DFT results

Within r²SCAN+rVV10//rev-vdW-DF2, the reaction MoCp(CO)2(NO)* → MoCp(CO)2* + NO* on Mo(321) precovered with 10.8 NH per nm² (1.67 nm² surface supercell) (remark: the same calculation in rev-vdW-DF2 missed its lab check on clean surfaces' barriers; the barrier may be far too high, as the path may not begin at the reactant's lowest pose; only an estimate, as no saddle converged) is found to have an energy of the transition state relative to the gas-phase reactant of -1.58 eV.
Within optB88-vdW//rev-vdW-DF2, CH3OH* → CH3O* + H* on Ru(10-15) precovered with 1.2 dmbd nm⁻² (1.69 nm² cell, dmbd: 2,3-dimethylbutadiene) (remark: the same calculation in rev-vdW-DF2 missed its lab check on clean surfaces' barriers; any barrier to entering the layer is left out) is found to have an energy of the transition state relative to the gas-phase reactant of -0.52 eV.